triclinic ordered LiIn$_{0.5}$Ga$_{0.5}$SiTeSe$_{3}$ (No. 1) | r²SCAN+rVV10 | cell volume per atom: 27.0 Å^3/atom
Na5Cu5O6F2 (P21/m), (001) surface | r2SCAN | specific surface energy: 0.28 J m-2
MgGa2Al2O7 (P21/m), (20-1) surface | r2SCAN | specific surface energy: 1.48 J m-2
monoclinic GeSiSe$_{3}$ (No. 14) | DD-r²SCANH with spin-orbit coupling | calculated band gap E$_{g}$: 2.64 eV
monoclinic Ag$_{2}$ZnSiO$_{4}$ (No. 7) | HSE06 | calculated minimum direct energy gap: 2.30 eV | calculated fundamental gap including spin–orbit effects: 2.17 eV | mass density: 5.87 g/cc | formation energy with respect to competing phases: 12 meV/atom
orthorhombic Ta$_{3}$Be$_{2}$Si (No. 70), (021) surface plane | r2SCAN | specific surface energy: 3.00 J m-2
BaTiN2 (P4/nmm), (001) surface | r2SCAN (remark: on (001), with the saddle 0.32 eV below the gas) | ΔE‡_diss from NH$_{3}$(g) (r²SCAN): 0.00 eV
trigonal ScTe$_{2}$ (No. 164) | LDA | shear elastic modulus: 8 GPa | tensile modulus: 23 GPa
cubic Lu$_{3}$Sb$_{5}$O$_{12}$ (No. 217) | r2SCAN | magnetic moment: 0.00 μ_B/atom
tetragonal LaNiGe (No. 129) | r2SCAN | mass density: 7.14 g/cc | E$_{coh}$ per atom: 4.87 eV per atom | electronic density of states at the Fermi level N(E$_{F}$): 0.766 per eV per atom
K4ZnAs2 (R-3m) | QSGW | calculated band gap E$_{g}$: 2.60 eV
rhombohedral Ni$_{3}$In$_{2}$Rh$_{3}$O$_{12}$ (No. 146) | r2SCAN | maximum magnetic moment on an individual atom: 1.36 Bohr magnetons | μ$_{0M}$: 0.17 T | unsigned degree of spin polarisation at E$_{F}$: 100 % | energetic preference for ferromagnetism over the lowest-lying alternative ordering: 16.9 meV per magnetic atom
L12 Pt3Ga (Pm-3m), (110) surface | r2SCAN | specific surface energy: 1.84 J m-2
cubic Rb$_{2}$CoTe$_{3}$O$_{12}$ (No. 212) | r²SCAN+U | mass density: 5.37 g/cc | formation energy with respect to competing phases: -26 meV/atom
TiFe4Si3 (Im-3m) | r2SCAN | magnetic moment: 0.00 μ_B/atom
hexagonal SiPCl (No. 173) | r2SCAN | cell volume per atom: 27.7 Å^3/atom